rev-vdW-DF2 predicts that diffusion of the interstitial N along the coincidence interface of tetragonal MoSi2(110) with two sheets of graphene (4:13 surface unit cell match, twist angle 13.9°, graphene strain 2.1% and 1.8%) (remark: the same calculation in r2SCAN missed its lab check; an idealized interface) has a migration barrier along [-111] of 1.28 eV, a migration energy in the plane, orthogonal to [-111] of 1.28 eV, a lowest activation energy for migration along the boundary minus that in the bulk of 0.25 eV and a migration barrier in the easiest direction minus the bulk's, plus the segregation energy of -3.57 eV.